At the r2SCAN level, an O dopant on a N site (site 5 of 6) in TaZr₂Hf₃N₆ (P3m1) (1 in 24) shows a substitution energy E_sub of -0.95 eV.

According to HSE06, an Al dopant on a Zn site (site 3 of 3) in Zn₆CdO₇ (Imm2) (1 in 12) (remark: doubtful: it includes the strain energy of another functional's geometry) has a substitution energy E_sub of -3.07 eV.

At the LDA level, a Ge dopant on a B site (site 2 of 2) in Al₂B₃N₅ (Imm2) (1 in 15) (remark: doubtful: it includes the strain energy of another functional's geometry) shows a substitution energy E_sub of 4.22 eV.

At the HSE06 level, a Ni dopant on a Rh site (next to 5 Rh and 7 Ru) in Rh₇Ru₅ (P2/m) (1 in 14) shows a substitution energy E_sub of 0.53 eV.

At the MACE-MPA-0 (machine-learned potential) level, a P dopant on a Se site (site 6 of 6) in W₃TaSe₆Te₂ (P3m1) (1 in 18) (remark: doubtful: it includes the strain energy of another functional's geometry) shows a substitution energy E_sub of 1.01 eV.

According to r2SCAN, S substituting for O in MgH4O2At2 (C2/m) (1 in 8) has a substitution energy E_sub of 3.30 eV.

At the PET-OMat-S (machine-learned potential) level, a Pd dopant on a Zr site in Ni₂ZrSi₂ (I4/mmm) (1 in 5) shows a substitution energy E_sub of 2.92 eV.

According to vdW-DF3-opt2, a P dopant on a Te site (site 4 of 8) in ordered Hg₀.₈₇₅Zn₀.₁₂₅Te (Pm) (1 in 16) (remark: doubtful: it includes the strain energy of another functional's geometry) has a substitution energy E_sub of 0.83 eV.

At the HSE06 level, a Cl dopant on a N site in delta-HfN (1 in 27) (remark: doubtful) shows a substitution energy E_sub of 5.61 eV.

According to HSE06, a Ge dopant on a Si site (site 1 of 2) in AgLaCaSi₃ (Fmmm) (1 in 12) has a substitution energy E_sub of -0.02 eV.

At the WC level, Te substituting for In in zinc-blende InAs (F-43m) (1 in 16) (remark: doubtful: it includes the strain energy of another functional's geometry) shows a substitution energy E_sub of 2.38 eV.

According to HSE06, a Rb dopant on a K site in ordered Cs₂.₅K₀.₅Bi (P-6m2) (1 in 4) has a substitution energy E_sub of 0.04 eV.

According to N12, a Hf dopant on a Ti site in Mo₂Ti (I4/mmm) (1 in 9) (remark: doubtful: it includes the strain energy of another functional's geometry) has a substitution energy E_sub of 0.16 eV.

According to MS-PBEl, a Nb dopant on a Zr site (8-fold site) in Pt₃Zr₅ (P6₃/mcm) (1 in 20) (remark: doubtful: it includes the strain energy of another functional's geometry) has a substitution energy E_sub of 0.23 eV.

At the optPBE-vdW level, a N dopant on a C site in Hf₄C₂SbTe (P-6m2) (1 in 8) shows a substitution energy E_sub of -0.96 eV.

At the r2SCAN level, a Cl dopant on an O site in Sn₂OF₅ (C2/m) (1 in 4) shows a substitution energy E_sub of 3.90 eV.

At the r2SCAN level, a Na dopant on a Ge site (site 2 of 2) in α-Ge₃N₄ (1 in 12) shows a substitution energy E_sub of 6.31 eV.

At the r2SCAN+rVV10 level, an Au dopant on a Ni site (next to 9 Ni and 3 Pt) in Ni₅Pt₃ (C2/m) (1 in 15) (remark: doubtful: it includes the strain energy of another functional's geometry) shows a substitution energy E_sub of 0.31 eV.

According to MS-B86bl, a Zr dopant on a Sc site in InSc (P4/mmm) (1 in 16) (remark: doubtful: it includes the strain energy of another functional's geometry) has a substitution energy E_sub of 0.26 eV.

At the r2SCAN level, a Se dopant on an I site in rock-salt LiI (1 in 27) shows a substitution energy E_sub of 2.23 eV.

According to MACE-MPA-0 (machine-learned potential), a Pd dopant on a Rh site in RhIr₄ (C2/m) (1 in 6) has a substitution energy E_sub of 0.51 eV.

At the PET-OMAD-S (machine-learned potential) level, Mg substituting for In (site 3 of 3) in Ba2Ag3In4Ga (C222) (1 in 12) shows a substitution energy E_sub of 0.45 eV.

According to optPBE-vdW, a Br dopant on a Te site (site 3 of 3) in GeBi₄STe₆ (P-3m1) (1 in 18) (remark: doubtful: it includes the strain energy of another functional's geometry) has a substitution energy E_sub of -0.46 eV.

At the HSE06 level, Pt substituting for Ge in α-cristobalite GeO2 (P41212) (1 in 8) shows a substitution energy E_sub of 6.35 eV.

According to r2SCAN, a P dopant on an O site in Fe₂O₃ (R-3c) (1 in 24) has a substitution energy E_sub of -0.43 eV.

At the HSE06 level, a Br dopant on a S site in V₅S₄ (I4/m) (1 in 12) (remark: doubtful: it includes the strain energy of another functional's geometry) shows a substitution energy E_sub of 2.52 eV.

At the PBEsol level, a Ga dopant on a Ge site (8-fold site) in SnNi₂Y₄Ge₄ (P-1) (1 in 12) shows a substitution energy E_sub of 0.24 eV.

At the PBEsol level, Au substituting for Rh in YRhBi2 (C2/m) (1 in 8) shows a substitution energy E_sub of 0.38 eV.

At the MACE-MPA-0 (machine-learned potential) level, a Se dopant on a Ge site in thortveitite-type Sc₂Ge₂O₇ (1 in 8) shows a substitution energy E_sub of 4.27 eV.

At the MS-B86bl level, a Si dopant on a Se site in NaCl-type MgSe (1 in 27) (remark: doubtful: it includes the strain energy of another functional's geometry) shows a substitution energy E_sub of 4.93 eV.

According to r2SCAN, an Ag dopant on a Zn site in ZnMg₂O₃ (P-3m1) (1 in 4) has a substitution energy E_sub of 3.93 eV.

At the optB88-vdW level, a Ca dopant on a Ba site (site 1 of 2) in TiBaO₃ (C222₁) (1 in 6) (remark: doubtful: it includes the strain energy of another functional's geometry) shows a substitution energy E_sub of 0.73 eV.